Calculations on a titanium atom occupying a hafnium lattice site adjacent to a fluorine atom occupying an oxygen lattice site (TiHf–FO) in ordered Hf0.5Zr0.5O2 (space group Pc) (polar orthorhombic phase, Hf and Zr in alternate (001) planes, charge +1, on the O site with 2 Hf at 2.04 to 2.13 Å and 1 Zr at 2.17 Å, atom: Ti with 6 O at 1.87 to 2.25 Å and 1 F at 2.34 Å, part of the defect) with PBEsol ΔSCF on r²SCAN geometries (remark: such values missed their lab check, which had only other elements) yield a Ti 2p binding energy minus that of titanium substituting for hafnium in charge state 0 of 0.17 eV.